Simulation summary

zinc(II) oxide (ZnO), palladium incorporated on the zinc sublattice (Pd_Zn), charge +1, spin 3/2, about C3v symmetry, nucleus: Zn with 4 O at 1.95 to 2.02 Å, 3.24 Å from the atom with the most spin, mean of 3 alike; DFT-HSE06 (remark: the isotropic part lacks core polarization); ⁶⁷Zn Fermi contact parameter a: -1.90 MHz; ⁶⁷Zn anisotropic hyperfine constant b (A∥ = a + 2b): 0.19 MHz